Relaxed structures from a DFT study of Cu(C2H5) adsorbed on Al/Cu-terminated η2-CuAl(001) (axes b < c < a)

They can include metastable forms and reference structures, such as a clean host or a free molecule. Learned potentials proposed many of the starting structures, and made any amorphous part.

A slab (Al60C2Cu56H5), relaxed in rev-vdW-DF2 with the first 80 atoms held:
123
Lattice="11.861 0 0 -5.7262 10.3872 0 0 0 30" pbc="T T F"
Al 3.222 1.439 6
Cu 5.719 1.651 6.026
Al -0.295 3.516 6
Cu 2.202 3.728 6.026
Al 8.048 5.594 6
Cu -1.315 5.806 6.026
Al 4.531 7.671 6
Cu 7.028 7.883 6.026
Al 1.013 9.749 6
Cu 3.511 9.961 6.026
Al 8.217 1.863 6.053
Al 4.699 3.94 6.053
Al 1.182 6.018 6.053
Al -2.335 8.095 6.053
Al 6.008 10.173 6.053
Cu 1.074 1.818 7.314
Cu 9.417 3.895 7.314
Cu 5.9 5.973 7.314
Cu 2.382 8.05 7.314
Cu -1.135 10.128 7.314
Cu 10.333 1.429 7.399
Cu 6.815 3.507 7.399
Cu 3.298 5.584 7.399
Cu -0.219 7.662 7.399
Cu -3.737 9.739 7.399
Al 5.745 1.694 8.638
Al 2.228 3.772 8.638
Al -1.29 5.849 8.638
Al 7.054 7.926 8.638
Al 3.536 10.004 8.638
Al 2.954 0.985 8.86
Al -0.563 3.063 8.86
Al 7.78 5.14 8.86
Al 4.263 7.217 8.86
Al 0.745 9.295 8.86
Al 0.163 0.276 9.083
Al 8.507 2.353 9.083
Al 4.989 4.431 9.083
Al 1.472 6.508 9.083
Al -2.046 8.586 9.083
Cu 7.436 0.541 10.321
Cu 3.919 2.618 10.321
Cu 0.401 4.696 10.321
Cu -3.116 6.773 10.321
Cu 5.227 8.851 10.321
Cu 4.834 0.152 10.406
Cu 1.317 2.229 10.406
Cu -2.201 4.307 10.406
Cu 6.143 6.384 10.406
Cu 2.625 8.462 10.406
Al 9.552 0.107 11.668
Cu 0.189 0.319 11.694
Al 2.686 0.531 11.72
Al 6.035 2.185 11.668
Cu 8.532 2.397 11.694
Al -0.832 2.608 11.72
Al 2.517 4.262 11.668
Cu 5.015 4.474 11.694
Al 7.512 4.686 11.72
Al -1 6.34 11.668
Cu 1.497 6.551 11.694
Al 3.995 6.763 11.72
Al -4.518 8.417 11.668
Cu -2.02 8.629 11.694
Al 0.477 8.841 11.72
Cu 7.404 0.486 12.982
Cu 3.886 2.564 12.982
Cu 0.369 4.641 12.982
Cu -3.148 6.718 12.982
Cu 5.195 8.796 12.982
Cu 4.802 0.097 13.067
Cu 1.284 2.175 13.067
Cu -2.233 4.252 13.067
Cu 6.111 6.33 13.067
Cu 2.593 8.407 13.067
Al 0.214 0.362 14.305
Al 8.557 2.44 14.305
Al 5.04 4.517 14.305
Al 1.523 6.595 14.305
Al -1.995 8.672 14.305
Al 5.781 1.761 14.525
Al 2.266 3.837 14.538
Al -1.249 5.912 14.527
Al 7.099 7.954 14.568
Al 3.544 10.065 14.559
Al 2.979 1.031 14.746
Al -0.535 3.106 14.748
Al 7.822 5.167 14.741
Al 0.753 9.345 14.744
Al 4.288 7.263 14.776
Cu 5.455 9.235 15.994
Cu 10.304 1.265 16.092
Cu 6.735 3.361 16.065
Cu 3.219 5.452 16.095
Cu -0.308 7.521 16.067
Cu -3.865 9.635 16.083
Cu 7.693 0.979 16.168
Cu 4.17 3.063 16.175
Cu 0.666 5.131 16.172
Cu -2.86 7.212 16.173
Al 8.94 3.044 17.115
Al 5.431 5.166 17.108
Al 1.899 7.246 17.116
Al -1.651 9.3 17.111
Cu 3.031 1.137 17.236
Cu -0.473 3.207 17.239
Cu 7.883 5.282 17.24
Cu 0.818 9.454 17.244
Al 5.505 1.308 17.293
Al 1.958 3.321 17.276
Al -1.514 5.453 17.295
Cu 4.362 7.387 17.33
Al 6.883 7.55 17.426
Al 3.287 9.669 17.402
Al 0.518 0.875 17.578
Cu 5.492 9.297 18.481
C 0.239 0.41 19.676
H -0.09 1.454 19.838
H 2.382 0.768 19.945
H -3.831 9.478 20.228
H 5.566 10.236 20.219
C 1.581 0.137 20.365
H 1.534 0.338 21.448

A slab (Al60C2Cu56H5), relaxed in rev-vdW-DF2 with the first 80 atoms held:
123
Lattice="11.861 0 0 -5.7262 10.3872 0 0 0 30" pbc="T T F"
Al 3.222 1.439 6
Cu 5.719 1.651 6.026
Al -0.295 3.516 6
Cu 2.202 3.728 6.026
Al 8.048 5.594 6
Cu -1.315 5.806 6.026
Al 4.531 7.671 6
Cu 7.028 7.883 6.026
Al 1.013 9.749 6
Cu 3.511 9.961 6.026
Al 8.217 1.863 6.053
Al 4.699 3.94 6.053
Al 1.182 6.018 6.053
Al -2.335 8.095 6.053
Al 6.008 10.173 6.053
Cu 1.074 1.818 7.314
Cu 9.417 3.895 7.314
Cu 5.9 5.973 7.314
Cu 2.382 8.05 7.314
Cu -1.135 10.128 7.314
Cu 10.333 1.429 7.399
Cu 6.815 3.507 7.399
Cu 3.298 5.584 7.399
Cu -0.219 7.662 7.399
Cu -3.737 9.739 7.399
Al 5.745 1.694 8.638
Al 2.228 3.772 8.638
Al -1.29 5.849 8.638
Al 7.054 7.926 8.638
Al 3.536 10.004 8.638
Al 2.954 0.985 8.86
Al -0.563 3.063 8.86
Al 7.78 5.14 8.86
Al 4.263 7.217 8.86
Al 0.745 9.295 8.86
Al 0.163 0.276 9.083
Al 8.507 2.353 9.083
Al 4.989 4.431 9.083
Al 1.472 6.508 9.083
Al -2.046 8.586 9.083
Cu 7.436 0.541 10.321
Cu 3.919 2.618 10.321
Cu 0.401 4.696 10.321
Cu -3.116 6.773 10.321
Cu 5.227 8.851 10.321
Cu 4.834 0.152 10.406
Cu 1.317 2.229 10.406
Cu -2.201 4.307 10.406
Cu 6.143 6.384 10.406
Cu 2.625 8.462 10.406
Al 9.552 0.107 11.668
Cu 0.189 0.319 11.694
Al 2.686 0.531 11.72
Al 6.035 2.185 11.668
Cu 8.532 2.397 11.694
Al -0.832 2.608 11.72
Al 2.517 4.262 11.668
Cu 5.015 4.474 11.694
Al 7.512 4.686 11.72
Al -1 6.34 11.668
Cu 1.497 6.551 11.694
Al 3.995 6.763 11.72
Al -4.518 8.417 11.668
Cu -2.02 8.629 11.694
Al 0.477 8.841 11.72
Cu 7.404 0.486 12.982
Cu 3.886 2.564 12.982
Cu 0.369 4.641 12.982
Cu -3.148 6.718 12.982
Cu 5.195 8.796 12.982
Cu 4.802 0.097 13.067
Cu 1.284 2.175 13.067
Cu -2.233 4.252 13.067
Cu 6.111 6.33 13.067
Cu 2.593 8.407 13.067
Al 0.214 0.362 14.305
Al 8.557 2.44 14.305
Al 5.04 4.517 14.305
Al 1.523 6.595 14.305
Al -1.995 8.672 14.305
Al -1.248 5.913 14.534
Al 7.099 8 14.523
Al 3.571 10.073 14.533
Al 5.791 1.711 14.58
Al 2.239 3.813 14.573
Al 2.952 1.024 14.742
Al -0.563 3.117 14.744
Al 4.316 7.269 14.747
Al 0.797 9.307 14.727
Al 7.795 5.2 14.759
Cu 4.167 2.991 16.02
Cu 3.242 5.464 16.003
Cu 10.259 1.289 16.068
Cu 6.708 3.385 16.057
Cu -0.306 7.52 16.067
Cu -3.814 9.596 16.077
Cu 7.686 0.994 16.195
Cu 0.682 5.133 16.204
Cu -2.86 7.214 16.185
Cu 5.487 9.287 16.173
Al 0.607 1.011 17.112
Al 8.929 3.077 17.091
Al 1.901 7.212 17.11
Al -1.594 9.337 17.128
Cu 4.348 7.36 17.248
Cu 0.855 9.437 17.218
Cu 3.055 1.134 17.257
Cu -0.454 3.222 17.253
Cu 7.842 5.284 17.258
Al -1.526 5.46 17.303
Al 6.788 7.487 17.265
Al 3.311 9.623 17.31
Al 2.045 3.446 17.446
Al 5.306 5.035 17.396
Al 5.624 1.326 17.595
Cu 4.199 3.066 18.518
H 7.944 1.811 19.584
C 5.763 1.895 19.619
H 7.283 3.461 19.702
H 5.597 0.871 20.003
C 7.137 2.419 20.032
H 4.986 2.482 20.187
H 7.283 2.391 21.124

A slab (Al60C2Cu56H5), relaxed in rev-vdW-DF2 with the first 80 atoms held:
123
Lattice="11.861 0 0 -5.7262 10.3872 0 0 0 30" pbc="T T F"
Al 3.222 1.439 6
Cu 5.719 1.651 6.026
Al -0.295 3.516 6
Cu 2.202 3.728 6.026
Al 8.048 5.594 6
Cu -1.315 5.806 6.026
Al 4.531 7.671 6
Cu 7.028 7.883 6.026
Al 1.013 9.749 6
Cu 3.511 9.961 6.026
Al 8.217 1.863 6.053
Al 4.699 3.94 6.053
Al 1.182 6.018 6.053
Al -2.335 8.095 6.053
Al 6.008 10.173 6.053
Cu 1.074 1.818 7.314
Cu 9.417 3.895 7.314
Cu 5.9 5.973 7.314
Cu 2.382 8.05 7.314
Cu -1.135 10.128 7.314
Cu 10.333 1.429 7.399
Cu 6.815 3.507 7.399
Cu 3.298 5.584 7.399
Cu -0.219 7.662 7.399
Cu -3.737 9.739 7.399
Al 5.745 1.694 8.638
Al 2.228 3.772 8.638
Al -1.29 5.849 8.638
Al 7.054 7.926 8.638
Al 3.536 10.004 8.638
Al 2.954 0.985 8.86
Al -0.563 3.063 8.86
Al 7.78 5.14 8.86
Al 4.263 7.217 8.86
Al 0.745 9.295 8.86
Al 0.163 0.276 9.083
Al 8.507 2.353 9.083
Al 4.989 4.431 9.083
Al 1.472 6.508 9.083
Al -2.046 8.586 9.083
Cu 7.436 0.541 10.321
Cu 3.919 2.618 10.321
Cu 0.401 4.696 10.321
Cu -3.116 6.773 10.321
Cu 5.227 8.851 10.321
Cu 4.834 0.152 10.406
Cu 1.317 2.229 10.406
Cu -2.201 4.307 10.406
Cu 6.143 6.384 10.406
Cu 2.625 8.462 10.406
Al 9.552 0.107 11.668
Cu 0.189 0.319 11.694
Al 2.686 0.531 11.72
Al 6.035 2.185 11.668
Cu 8.532 2.397 11.694
Al -0.832 2.608 11.72
Al 2.517 4.262 11.668
Cu 5.015 4.474 11.694
Al 7.512 4.686 11.72
Al -1 6.34 11.668
Cu 1.497 6.551 11.694
Al 3.995 6.763 11.72
Al -4.518 8.417 11.668
Cu -2.02 8.629 11.694
Al 0.477 8.841 11.72
Cu 7.404 0.486 12.982
Cu 3.886 2.564 12.982
Cu 0.369 4.641 12.982
Cu -3.148 6.718 12.982
Cu 5.195 8.796 12.982
Cu 4.802 0.097 13.067
Cu 1.284 2.175 13.067
Cu -2.233 4.252 13.067
Cu 6.111 6.33 13.067
Cu 2.593 8.407 13.067
Al 0.214 0.362 14.305
Al 8.557 2.44 14.305
Al 5.04 4.517 14.305
Al 1.523 6.595 14.305
Al -1.995 8.672 14.305
Al 5.78 1.777 14.518
Al 2.261 3.849 14.53
Al 7.105 7.997 14.527
Al 3.589 10.072 14.523
Al -1.29 5.843 14.615
Al 2.993 1.03 14.746
Al -0.51 3.079 14.737
Al 7.768 5.194 14.736
Al 4.285 7.271 14.746
Al 0.795 9.387 14.784
Cu -0.282 7.559 15.92
Cu 10.241 1.29 16.074
Cu 6.74 3.357 16.072
Cu 3.213 5.454 16.062
Cu -3.804 9.599 16.064
Cu 7.687 0.964 16.201
Cu 4.171 3.068 16.176
Cu 0.623 5.166 16.218
Cu -2.818 7.189 16.198
Cu 5.5 9.29 16.177
Al 0.589 0.996 17.11
Al 8.944 3.091 17.147
Al 5.416 5.148 17.113
Cu 3.042 1.153 17.248
Cu -0.475 3.217 17.226
Cu 7.875 5.289 17.226
Al 1.908 7.2 17.194
Cu 4.372 7.375 17.248
Al -1.654 9.289 17.224
Al 5.503 1.307 17.301
Al 1.987 3.408 17.31
Al 6.854 7.539 17.3
Al 3.317 9.61 17.311
Cu 0.832 9.443 17.356
Al -1.51 5.483 17.646
Cu -0.317 7.479 18.371
C -1.155 6.071 19.699
H -0.858 5.027 19.911
H 8.565 5.826 20.066
H -0.298 6.631 20.164
H -2.731 7.49 20.238
C -2.453 6.441 20.422
H -2.37 6.299 21.512

A slab (Al60C2Cu56H5), relaxed in rev-vdW-DF2 with the first 80 atoms held:
123
Lattice="11.861 0 0 -5.7262 10.3872 0 0 0 30" pbc="T T F"
Al 3.222 1.439 6
Cu 5.719 1.651 6.026
Al -0.295 3.516 6
Cu 2.202 3.728 6.026
Al 8.048 5.594 6
Cu -1.315 5.806 6.026
Al 4.531 7.671 6
Cu 7.028 7.883 6.026
Al 1.013 9.749 6
Cu 3.511 9.961 6.026
Al 8.217 1.863 6.053
Al 4.699 3.94 6.053
Al 1.182 6.018 6.053
Al -2.335 8.095 6.053
Al 6.008 10.173 6.053
Cu 1.074 1.818 7.314
Cu 9.417 3.895 7.314
Cu 5.9 5.973 7.314
Cu 2.382 8.05 7.314
Cu -1.135 10.128 7.314
Cu 10.333 1.429 7.399
Cu 6.815 3.507 7.399
Cu 3.298 5.584 7.399
Cu -0.219 7.662 7.399
Cu -3.737 9.739 7.399
Al 5.745 1.694 8.638
Al 2.228 3.772 8.638
Al -1.29 5.849 8.638
Al 7.054 7.926 8.638
Al 3.536 10.004 8.638
Al 2.954 0.985 8.86
Al -0.563 3.063 8.86
Al 7.78 5.14 8.86
Al 4.263 7.217 8.86
Al 0.745 9.295 8.86
Al 0.163 0.276 9.083
Al 8.507 2.353 9.083
Al 4.989 4.431 9.083
Al 1.472 6.508 9.083
Al -2.046 8.586 9.083
Cu 7.436 0.541 10.321
Cu 3.919 2.618 10.321
Cu 0.401 4.696 10.321
Cu -3.116 6.773 10.321
Cu 5.227 8.851 10.321
Cu 4.834 0.152 10.406
Cu 1.317 2.229 10.406
Cu -2.201 4.307 10.406
Cu 6.143 6.384 10.406
Cu 2.625 8.462 10.406
Al 9.552 0.107 11.668
Cu 0.189 0.319 11.694
Al 2.686 0.531 11.72
Al 6.035 2.185 11.668
Cu 8.532 2.397 11.694
Al -0.832 2.608 11.72
Al 2.517 4.262 11.668
Cu 5.015 4.474 11.694
Al 7.512 4.686 11.72
Al -1 6.34 11.668
Cu 1.497 6.551 11.694
Al 3.995 6.763 11.72
Al -4.518 8.417 11.668
Cu -2.02 8.629 11.694
Al 0.477 8.841 11.72
Cu 7.404 0.486 12.982
Cu 3.886 2.564 12.982
Cu 0.369 4.641 12.982
Cu -3.148 6.718 12.982
Cu 5.195 8.796 12.982
Cu 4.802 0.097 13.067
Cu 1.284 2.175 13.067
Cu -2.233 4.252 13.067
Cu 6.111 6.33 13.067
Cu 2.593 8.407 13.067
Al 0.214 0.362 14.305
Al 8.557 2.44 14.305
Al 5.04 4.517 14.305
Al 1.523 6.595 14.305
Al -1.995 8.672 14.305
Al 5.781 1.76 14.534
Al 7.097 7.992 14.533
Al 3.58 10.077 14.524
Al 2.274 3.79 14.576
Al -1.281 5.889 14.575
Al 3.006 0.997 14.727
Al -0.567 3.101 14.743
Al 7.776 5.194 14.742
Al 4.281 7.279 14.761
Al 0.799 9.345 14.75
Cu 0.649 5.067 16.02
Cu -0.281 7.539 16.014
Cu 10.254 1.285 16.078
Cu 6.74 3.366 16.066
Cu 3.196 5.461 16.052
Cu -3.825 9.6 16.069
Cu 7.694 0.976 16.175
Cu 4.172 3.068 16.189
Cu -2.837 7.213 16.204
Cu 5.483 9.29 16.186
Al 0.613 1.029 17.131
Al 8.944 3.086 17.111
Al 5.414 5.154 17.094
Al -1.619 9.296 17.111
Cu 3.06 1.133 17.218
Cu 7.885 5.299 17.25
Al 5.518 1.316 17.312
Cu -0.47 3.21 17.258
Al 1.806 7.125 17.34
Cu 4.329 7.359 17.266
Al 6.819 7.538 17.304
Cu 0.831 9.438 17.253
Al 3.276 9.569 17.27
Al -1.488 5.516 17.447
Al 2.104 3.412 17.576
Cu 0.658 5.143 18.509
C 2.307 4.052 19.564
H 3.374 4.341 19.551
H 1.837 4.968 20.026
H 2.616 1.976 20.171
H 0.984 2.581 20.5
C 2.049 2.864 20.497
H 2.343 3.084 21.536
